DFT results

compound & space group & functional & energy of mixing ΔE$_{mix}$ (reference states: ZnS and CdS, both in space group P63mc) [meV per atom] \\
\hline
ZnCd5S6 & P31m & Stillinger-Weber (force field) & 8.543 \\